{"compound": "clean W(110)", "system": "WF6 adsorbed, A = 1.13 nm² per cell", "method": "r2SCAN+rVV10", "remark": "a lower, reacted state exists", "Δμ_z of the cell on adsorption, with z along the outward normal and positive meaning positive end outward [e Å]": -0.34, "ΔΦ [eV]": 0.55, "zero-point energy (ZPE) contribution to the adsorption energy [eV]": 0.01, "adsorption entropy ΔS_ads at 250 °C and 1 bar, harmonic approximation [J/(mol K)]": -174}
{"compound": "a-HfO₂ (6.7 OH/nm²)", "system": "reaction C3H3N2* + H* → imidazole at a full inhibitor layer of imidazole (bound by imidazole + OH* → C3H3N2* + H2O; 3.3 per nm²), A = 1.19 nm² per cell", "method": "r2SCAN+rVV10", "remark": "one patch of a glass that a learned potential made", "Bader net atomic charge of the reacting Hf at the saddle point [e]": 2.69, "Bader net atomic charge of the reacting O at the saddle point [e]": -1.32, "Bader net atomic charge of the reacting H at the saddle point [e]": 0.59}
{"compound": "clean (100) surface of TiN", "system": "reaction [C5H8N]* + Ru(EtCp)2 → EtCp* + [C5H8N]Ru(EtCp)* (Ru(EtCp)2 = bis(ethylcyclopentadienyl)ruthenium) at a full inhibitor layer of pentanenitrile (bound by BuCN → C5H8N* + ½ H2; 2.8 per nm²), less one molecule per cell,, 1.78 nm² slab cell, gas phase at 10 Pa", "method": "transition-state theory on optB88-vdW//r2SCAN+rVV10", "remark": "not checked against measurements; from a constrained structure, not a true saddle; its electronic state is in doubt; the constraint may raise the top; with estimated vibrations", "common logarithm of the net per-site reaction rate in s⁻¹ at 150 °C, competition from other reactions ignored": -21.1, "common logarithm of the net per-site reaction rate in s⁻¹ at 250 °C, competition from other reactions ignored": -14.7, "common logarithm of the net per-site reaction rate in s⁻¹ at 350 °C, competition from other reactions ignored": -12.3}
{"compound": "amorphous SiO2 with 4.1 OH per nm²", "system": "reaction O-[C3H9Si]* + Mn(iPr-amd)2 → O-Mn(iPr-amd)* + [C3H9Si]iPr-amd (Mn(iPr-amd)2 = bis(N,N'-diisopropylacetamidinato)manganese) at a full inhibitor layer of (dimethylamino)trimethylsilane (bound by SiMe3(NMe2) + H* → SiC3H9* + C2H7N; 2.8 per nm²), 1.45 nm² cell, gas at 10 Pa", "method": "transition-state theory on rev-vdW-DF2//r2SCAN+rVV10", "remark": "not checked against measurements; a higher saddle may lie on the way; an unconfirmed saddle; one patch of a glass that a learned potential made; the slab has a lower form; with estimated vibrations", "log10(k/s⁻¹) from the adsorbed state at 250 °C": -26.1}